Simulation summary

When the (1 1 0) face of Fe2Al3Si (iron aluminum silicide) (Fd-3m) (a half layer of Fe termination above 2 Al and, on the other side, a half layer of Fe termination above Fe2Al2Si) is calculated with r2SCAN, the γ_avg is 1.74 J/m2 and the average isotropic surface stress (positive = tensile) is 1.8 N/m. When the (111) surface of La4MgCo (F-43m) (ending in 3 La over Mg, 3 La and 3 Co and, on the other side, ending in 3 La over Mg3Co) is calculated with r2SCAN, the γ_avg is 0.75 J/m2 and the average isotropic surface stress (positive = tensile) is 0.6 N/m. When the (1 1 1) face of Sr-Rh compound Sr8Rh5 (Pm-3m) (Rh termination above 4 Sr and, on the other side, 4 Sr termination above 4 Rh) is calculated with r2SCAN, the γ_avg is 0.55 J/m2 and the average isotropic surface stress (positive = tensile) is 1.8 N/m. When the (100) surface of CoNi5 (P4/mmm) (ending in 3 Ni over CoNi2 and, on the other side, ending in CoNi2 over 3 Ni) is calculated with r2SCAN, the γ_avg is 2.53 J/m2 and the average isotropic surface stress (positive = tensile) is 1.8 N/m. When the (1 1 0) face of Hg2ZnTe3 (mercury zinc telluride) (Cc) (Hg termination above Te and Hg and, on the other side, Te termination above Hg and Te) is calculated with r2SCAN+rVV10, the γ_avg is 0.42 J/m2 and the average isotropic surface stress (positive = tensile) is 0.0 N/m. When the (1 0 0) face of Zr-Ni-Zn compound ZrNi4Zn (F-43m) (Zn termination above 2 Ni and, on the other side, 2 Ni termination above Zr) is calculated with r2SCAN, the γ_avg is 2.29 J/m2 and the average isotropic surface stress (positive = tensile) is 2.0 N/m. We ran r2SCAN on the (0 0 1) face of Sc-Ru-Zn compound Sc3RuZn2 (P4/mmm) (Zn termination above Sc and Zn and, on the other side, Sc termination above Ru) and found that its γ_avg is 1.36 J/m2 and its average isotropic surface stress (positive = tensile) is 1.9 N/m. We ran r2SCAN on the (1 0 0) face of Ag3FeF8 (silver iron fluoride) (P1) (Ag termination above 4 F and, on the other side, F termination above 3 F) and found that its γ_avg is 0.18 J/m2 and its average isotropic surface stress (positive = tensile) is -0.4 N/m. When the (0 0 1) face of Y-Zr-Zn compound Y3ZrZn4 (P4/mmm) (Y termination above Zn, Y, Zn and Zr and, on the other side, Zn termination above Y, Zn and Zr) is calculated with r2SCAN, the γ_avg is 1.41 J/m2 and the average isotropic surface stress (positive = tensile) is 1.2 N/m. When the (110) surface of Pt3Cd (Cmmm) (ending in PtCd over 2 Pt and, on the other side, ending in 2 Pt over PtCd) is calculated with r2SCAN, the γ_avg is 1.37 J/m2 and the average isotropic surface stress (positive = tensile) is 3.8 N/m. We ran r2SCAN on the (10-11) face of La-Mg compound LaMg2 (P6_3/mmc) (a half layer of Mg termination above Mg and, on the other side, a half layer of Mg termination above La) and found that its γ_avg is 0.88 J/m2 and its average isotropic surface stress (positive = tensile) is 0.6 N/m. We ran r2SCAN on the (0 1 0) face of Ir4ZnB3 (iridium zinc boride) (Pmmm) (Ir2ZnB2 termination above Ir2B and, on the other side, Ir2B termination above Ir2ZnB2) and found that its γ_avg is 2.54 J/m2 and its average isotropic surface stress (positive = tensile) is 1.5 N/m. When the (10-11) face of Sr3Cr2O8 (strontium chromium oxide) (R-3m) (Sr termination above O and, on the other side, Sr termination above Sr and O) is calculated with r2SCAN, the γ_avg is 0.70 J/m2 and the average isotropic surface stress (positive = tensile) is 0.1 N/m. When the (1 0 1) face of Sr3Nb2O7 (strontium niobium oxide) (I4/mmm) (Sr termination above O, Sr and O and, on the other side, O termination above Sr and O) is calculated with r2SCAN, the γ_avg is 1.13 J/m2 and the average isotropic surface stress (positive = tensile) is 1.2 N/m. When the (1 0 0) face of Ca-Ir-In-Sn compound Ca2Ir2InSn3 (Cm) (Ca termination above InSn and, on the other side, Ca termination above 2 Sn) is calculated with r2SCAN, the γ_avg is 0.79 J/m2 and the average isotropic surface stress (positive = tensile) is 0.3 N/m. When the (1 1 0) face of Nb5Pd4P4 (niobium palladium phosphide) (I4/m) (a half layer of Pd termination above Pd and, on the other side, a half layer of Pd termination above NbP) is calculated with r2SCAN, the γ_avg is 1.59 J/m2 and the average isotropic surface stress (positive = tensile) is 1.3 N/m. When the (100) surface of TmNi4Cd (F-43m) (ending in Cd over 2 Ni and, on the other side, ending in 2 Ni over Tm) is calculated with r2SCAN, the γ_avg is 2.05 J/m2 and the average isotropic surface stress (positive = tensile) is 1.6 N/m. When the (10-10) face of SmCuSi (samarium copper silicide) (P6_3/mmc) (2 Sm termination above CuSi and, on the other side, CuSi termination above CuSi) is calculated with r2SCAN, the γ_avg is 1.86 J/m2 and the average isotropic surface stress (positive = tensile) is 1.1 N/m. We ran r2SCAN on the (0 0 1) face of Ti6SiN4 (Cmcm) (TiSi termination above Ti and, on the other side, Ti termination above N) and found that its γ_avg is 2.23 J/m2 and its average isotropic surface stress (positive = tensile) is 3.1 N/m. We ran r2SCAN on the (1 0 1) face of Ti-Bi compound Ti2Bi (I4/mmm) (a half layer of Bi termination above Ti) and found that its γ_avg is 1.38 J/m2 and its average isotropic surface stress (positive = tensile) is 0.8 N/m. We ran r2SCAN on the (1 0 0) face of Y-Ni-Ga compound YNiGa (Pnma) (Ga termination above Ni and, on the other side, Y termination above Y) and found that its γ_avg is 1.52 J/m2 and its average isotropic surface stress (positive = tensile) is 1.0 N/m. When the (0 0 1) face of strontium thiogallate (Fddd) (a half layer of Sr termination above S) is calculated with r2SCAN, the γ_avg is 0.53 J/m2 and the average isotropic surface stress (positive = tensile) is -0.4 N/m. When the (1 1 0) face of Zr3Ta3N (zirconium tantalum nitride) (Fd-3m) (2 Zr termination above TaN and, on the other side, Ta termination above Zr2Ta3N) is calculated with r2SCAN, the γ_avg is 2.04 J/m2 and the average isotropic surface stress (positive = tensile) is 2.2 N/m. We ran r2SCAN on the (1 0 1) face of EuPtAs (europium platinum arsenide) (I4_1md) (Eu termination above Pt and, on the other side, Eu termination above As) and found that its γ_avg is 1.06 J/m2 and its average isotropic surface stress (positive = tensile) is 0.7 N/m.